DFT results

Q: What does phonons alone in PBEsol, with the spins held in order, at 300 K give for Mn2VB4 in No. 71?
A: The resistivity due to electron-phonon scattering at 300 K is 16.25 μΩ·cm and the electron MFP for e-ph scattering ℓe-ph(300 K) is 8.3 nm.

Task: estimate the r²SCAN result for CsNbPt in P4/nmm.
Answer: atomic volume 34 Å³ per atom

When SnSe (Pnma) is measured, the formation enthalpy is -21.5 kcal/mol (298 K).
Task: estimate the HSE06+D3 result for rocksalt tin selenide in No. 225.
Answer: heat of formation -0.5 eV atom⁻¹

Task: estimate the r2SCAN+rVV10 result for ScAgO2 in No. 194.
Answer: net magnetic moment μ 0.0 μ_B/atom